rhombohedral MnGe3Se4 in R3m, rhombohedral / r2SCAN+rVV10 / mean electron mass: 0.28 electron masses
tetragonal SrCuAsN in P4/nmm, tetragonal / r²SCAN / resistivity at 300 K of a square wire 8 nm wide in r2SCAN: 25.9 μΩ cm
defect chalcopyrite mercury selenogallate / r2SCAN+rVV10 / density-of-states mass of the electrons: 0.15 mₑ / electron mass in the lightest direction: 0.13 mₑ / electron mass in the heaviest direction: 0.22 mₑ / electrons' distance to the next band at their edge: 1.63 eV / density-of-states mass of the holes: 1.34 mₑ / hole mass in the lightest direction: 0.69 mₑ
rhombohedral Na2MgNi3O8 in R-3m, rhombohedral / r2SCAN+U / volume: 10.9 Å³ per atom
hexagonal SrLaPt2Sb2 in P63/mmc, hexagonal / r²SCAN / phonon-limited resistivity at 300 K along the best direction: 25.71 μΩ cm / ratio of the highest to the lowest resistivity by direction: 30.13 / phonon-limited resistivity at 77 K by Ziman's formula in r2SCAN: 8.17 μΩ cm / rise of the phonon-limited resistivity with temperature at 300 K in r2SCAN: 0.343 % per K / Drude lifetime of the electrons at 300 K in r2SCAN: 10.6 fs / plasma energy in r2SCAN: 3.49 eV
orthorhombic NaBO2 (sodium metaborate) in Pnma, orthorhombic / r²SCAN / net moment: 0.00 μB per atom
trigonal Ba3ONBr in P3m1, trigonal, start: r²SCAN / G₀W₀@r2SCAN / least direct gap by G0W0 from r2SCAN: 2.23 eV / excess of the least direct gap over the band gap by G0W0 from r2SCAN: 0.00 eV
SrGe3 in Pm-3m / PBEsol / density: 5.95 g/cm³ / states at Fermi level: 0.17 per eV per atom
double perovskite Sr2MgUO6 / HSE06 / calculated least direct gap: 4.04 eV
orthorhombic LaThBeSi3 in C2221, orthorhombic / r²SCAN / resistivity at 300 K: 31.1 μΩ cm
trigonal InGaS3 in P-3m1, trigonal / r2SCAN+rVV10 (remark: or more) / hole mass in the heaviest direction: 50 mₑ
Li2CdGeSe4 in Pmn21 / r²SCAN / energy of formation: -0.89 eV per atom
cubic K2MgV4O12 in P213, cubic / r²SCAN / net moment: 0.00 μB per atom
Li2CaF4 in I4/mmm / r2SCAN, harmonic / lowest optical phonon at Γ (negative if imaginary) by r2SCAN: 60 cm⁻¹ / highest phonon at Γ without the LO shift by r2SCAN: 606 cm⁻¹ / lowest phonon among the waves that double the cell (negative if imaginary) by r2SCAN: 32 cm⁻¹ / most imaginary phonon (negative, or 0 if there is none) by r2SCAN: 0 cm⁻¹ / top of the phonon spectrum by r2SCAN: 655 cm⁻¹ / mean phonon frequency by r2SCAN: 303 cm⁻¹
orthorhombic Li2MgPtO3 in Pmmn, orthorhombic / a learned potential, on a structure that the potential relaxed and DFT didn't / volume by a learned potential, on a structure that it relaxed and DFT didn't: 10.16 Å³ per atom / formation energy by a learned potential, on a structure that it relaxed and DFT didn't: -1.911 eV per atom / energy above rivals by a learned potential, on a structure that it relaxed and DFT didn't: 89 meV per atom
tetragonal Sr3CuZnN3 in I4mm, tetragonal / r²SCAN / highest vibration at Γ, without the longitudinal shift: 790 cm⁻¹